Simulation summary

beta-gallia (No. 12), Ir_Ga defect, charge +2, spin 1, on the Ga site with 6 O at a mean 2.00 Å, about Cs symmetry, nucleus: Ga with 6 O at 1.91 to 2.11 Å, 3.13 Å from the atom with the most spin, mean of 2 alike | PBEsol on HSE06 geometries (remark: the isotropic part lacks core polarization) | gallium-69 contact hyperfine constant: -13.6 MHz | ⁶⁹Ga anisotropic hyperfine parameter b (A∥ = a + 2b): 0.31 MHz
alpha-gallium mononitride, Al_Ga-Mn_Ga, charge -1, spin 5/2, about C1 symmetry, nucleus: Ga with 4 N at 1.90 to 1.96 Å, 3.2 Å from the atom with the most spin, mean of 2 alike | r2SCAN on HSE06 geometries (remark: the isotropic part lacks core polarization; in a test radical the isotropic part was over 25% off the all-electron value) | gallium-69 contact hyperfine constant: 10.5 MHz | ⁶⁹Ga anisotropic hyperfine parameter b (A∥ = a + 2b): 0.54 MHz